At the SCAN level, Si2TiV (Pmmm) shows an average DOS within approximately ±0.2 eV of the Fermi level of 0.604 states/eV per atom and an average Fermi velocity of 4.320 10⁵ m/s. At the PBEsol level, Li2Te2V (P-4m2) shows an average DOS within approximately ±0.2 eV of the Fermi level of 0.497 states/eV per atom, a spin polarisation of the electronic states near the Fermi level of 100 % and a maximum spin magnetic moment on a single atom of 3.279 μB.